DFT results

- CoNi2OF4 [Cmc21]: PBE+U net moment 0.4 μB per atom
- Fe4Mn3SnO12 [C2/m]: r²SCAN net moment 0.2 μB per atom
- Cr2TeO6 [P42/mnm], +1.5% biaxial strain in the (001) plane, other dimensions held: LDA+U (remark: not the ground state) net moment 0.7 μB per atom
- Rb2KNiF5 [P4/mbm]: PBE+U net moment 0.2 μB per atom
- cubic MnCoAgSn [#216], [111] axis strained by +1.6%, remaining dimensions unchanged: GGA-PBEsol net moment 1.1 μB per atom
- rhombohedral NdC3O6H3 [#160]: GGA-PBEsol net moment 0.2 μB per atom
- orthorhombic Fe2PtPd [#65], at 4 gigapascals: LDA (VWN) net moment 1.6 μB per atom
- cubic SrBaRu2O6 [#225], at 4 gigapascals: GGA-PBEsol net moment 0.3 μB per atom
- tetragonal CuMn7C2 [#123]: DFT-LDA (remark: doubtful) net moment 0.3 μB per atom
- TiVO4 [P-421m], -2% uniaxial strain along [001]: WC net moment 0.2 μB per atom
- rhombohedral K4CuP2 [#166]: PBEsol+D3 net moment 0.1 μB per atom
- tetragonal TiTaO4 [#119]: GGA-PBE net moment 0.1 μB per atom